| Crystal | Symmetry | Functional | ΔHf [eV atom⁻¹] |
|---|---|---|---|
| K4CaZnO4 | I222 | HSE06 | -1.5 |
| NaLi₂NiGe₃ | #63 | r²SCAN+rVV10 | -0.2 |